chlorinated α-Al2O3(0001), with 5.1 terminal Cl and 5.1 bridging OH per nm², band of the antisymmetric Al-O stretch of OH bonded to three Al (mixed with the skeletal bend at OH bonded to three Al; motion of the slab's own bonds; 7 modes per cell), cell covering 1.4 square nanometres | r²SCAN+rVV10 | d_avg of the bonds involved in the stretching mode: 1.845 Å | axial component of the bond's Cartesian interatomic force constant: 8.7 eV/Å² | proportion of the band due to the named motion: 53 %